Simulation summary

formula & space group & method & remark & formation energy [eV per atom] \\
\hline
triclinic Bi$_6$Sb$_3$AsSe$_4$ & P1, triclinic & PET-MAD-S 1.6 (machine-learned potential) & - & -0.1 \\
monoclinic cesium silver bismuth chloride (CsAgBiCl$_6$) & C2, monoclinic & r²SCAN+rVV10 & - & -1.2 \\
rhombohedral actinium thallium selenide (AcTlSe$_2$) & R$\bar{3}$m, rhombohedral & MACE-MPA-0 (machine-learned potential) & - & -1.5 \\
cubic hafnium titanium nickel silicide (Hf$_3$TiNi$_4$Si$_4$) & P$\bar{4}$3m, cubic & PBEsol & - & -0.8 \\
rhombohedral B$_2$PSb & R3m, rhombohedral & PBEsol & - & 0.1 \\
rhombohedral nickel cadmium oxide (Ni$_3$CdO$_7$) & R$\bar{3}$, rhombohedral & r2SCAN & - & -1.0 \\
monoclinic strontium molybdenum tungsten sulfide (Sr$_2$MoW$_3$S$_{12}$) & C2, monoclinic & mBEEF & doubtful: it includes the strain energy of another functional's geometry & -0.8 \\
V4SeS7 & P3m1 & HSE06+D3(BJ) & doubtful: it includes the strain energy of another functional's geometry & -1.1 \\
tetragonal Fe-Co-Pt compound Fe$_2$Co$_3$Pt$_5$ & P4/mmm, tetragonal & PET-OMat-S (machine-learned potential) & - & -0.2 \\
CaRhPtGa2 & P4/nmm & vdW-DF-cx & doubtful: it includes the strain energy of another functional's geometry & -0.8 \\
tetragonal La$_2$Hf$_2$O$_5$Se$_2$ & I4/mmm, tetragonal & PBEsol & - & -3.1 \\
trigonal ruthenium palladium platinum oxide (RuPdPtO$_6$) & P312, trigonal & rVV10 & - & -0.7 \\
monoclinic molybdenum chromium phosphide (MoCrP$_4$) & Cm, monoclinic & r2SCAN & - & -0.4 \\
tetragonal Zr-Ga-Co compound Zr$_8$Ga$_3$Co & P422, tetragonal & r2SCAN & - & -0.4 \\
Ru2RhNi2Al5 & P4mm & PET-OMat-S (machine-learned potential) & - & -0.7 \\
hexagonal Sr-Ca-Al-Sn compound Sr$_3$Ca$_2$Al$_5$Sn & P$\bar{6}$m2, hexagonal & r2SCAN & - & -0.4 \\
tetragonal magnesium beryllium tin arsenide (MgBeSn$_2$As$_4$) & I$\bar{4}$, tetragonal & HSE06 & - & -0.3 \\
cubic PtSbSe & P2$_1$3, cubic & HSE06 & doubtful: it includes the strain energy of another functional's geometry & -0.5 \\
monoclinic Ag$_3$AuSn$_2$Ti$_2$Te$_8$ & C2, monoclinic & r²SCAN+D3(BJ) & - & -0.2 \\
rhombohedral Sc$_4$C$_2$Bi & R$\bar{3}$m, rhombohedral & PBEsol & - & -0.6 \\
tetragonal Hf-Au compound Hf$_3$Au$_5$ & P4/mmm, tetragonal & HSE06 & doubtful: it includes the strain energy of another functional's geometry & -0.5 \\
monoclinic strontium calcium magnesium oxide (SrCa$_2$Mg$_3$O$_6$) & C2/m, monoclinic & r2SCAN & - & -2.9 \\
tetragonal Mn-Ru-Al compound MnRu$_5$Al$_{10}$ & I4mm, tetragonal & PET-OMat-S (machine-learned potential) & - & -0.6 \\
monoclinic BaSrMgSi$_2$O$_7$ & P2$_1$, monoclinic & PBEsol & - & -3.1 \\
orthorhombic Fe-Pd-Ni compound Fe$_2$PdNi$_5$ & Pbam, orthorhombic & r2SCAN & - & -0.1 \\
hexagonal cesium lanthanum telluride (CsLaTe$_2$) & P6$_3$/mmc, hexagonal & SevenNet-0 (machine-learned potential) & - & -1.5 \\
triclinic magnesium zirconium titanium oxide (Mg$_4$ZrTiO$_8$) & P$\bar{1}$, triclinic & r2SCAN & - & -3.2 \\
orthorhombic potassium sodium iodide (K$_2$NaI$_3$) & Immm, orthorhombic & PBEsol & - & -1.6 \\
tetragonal La-Rh-Pd compound La$_2$Rh$_2$Pd & P4/mbm, tetragonal & r²SCAN+SOC & doubtful: it includes the strain energy of another functional's geometry & -0.7 \\
orthorhombic gallium aluminum arsenide (Ga$_3$AlAs$_4$) & Amm2, orthorhombic & LDA & doubtful: it includes the strain energy of another functional's geometry & -0.3 \\
orthorhombic HfZr$_2$Ru$_3$Co$_3$Al$_3$ & Imm2, orthorhombic & r²SCAN+rVV10 & - & -0.6 \\
monoclinic La$_4$AsPSe$_2$ & C2, monoclinic & HSE06 & doubtful: it includes the strain energy of another functional's geometry & -2.1 \\